Computed values

Compound; System; Theory; Remark; Result
Ti(N(CH3)2)(NH2)Cp adsorbed on N/Ti-terminated TiN(100); -; rev-vdW-DF2; -; "closest Ti(ads)–N(surf) contact 2.02 Å; shortest adsorbate-surface Ti-Ti bond length 2.90 Å; closest N(ads)–Ti(surf) contact 2.14 Å; max. Ti-N bond length (adsorbate) 2.12 Å; r(C–N) within the adsorbate 1.47 Å; max. Ti-C bond length (adsorbate) 2.43 Å"
amorphous SiO2 surface with an OH density of 4.1 nm⁻²; HfI4 adsorbed, lateral cell area: 1.45 nm²; transition-state theory on optB88-vdW//r²SCAN+rVV10; "not checked against measurements; one patch of a glass that a learned potential made; the reference surface relaxed to a lower form; the slab has a lower form"; "Arrhenius activation energy of molecular desorption at 250 °C 1.27 eV; log10 of the molecular desorption rate constant in s⁻¹ at 150 °C 3.4; log10 of the molecular desorption rate constant in s⁻¹ at 250 °C 6.3; log10 of the molecular desorption rate constant in s⁻¹ at 350 °C 8.3; log10 of the molecular desorption rate constant in s⁻¹ at 450 °C 9.7"
dissociation of Al(N(CH3)2)F2* into Al(N(CH3)2)F* and F* on Al-terminated RuAl(100); -; r²SCAN+rVV10//rev-vdW-DF2; this method puts whole depositions too far uphill; reaction energy E_rxn, non-interacting separate adsorbates 1.01 eV
amorphous In-Ga-Zn oxide (In:Ga:Zn = 4:2:3); "Zn atom (bonded to 4 O; 3.65 Å from the defect) at an O vacancy (charge +2; the missing O was bonded to 2 In, 1 Ga and 1 Zn; nearest metals In at 2.0 Å, Zn at 2.3 Å, Ga at 2.3 Å, In at 2.7 Å and In at 3.4 Å)"; r2SCAN; "such values missed their lab check; a learned potential made the glass; the structure isn't a minimum in HSE06"; "C_Q(⁶⁷Zn) 30.2 MHz; quadrupolar asymmetry 0.38"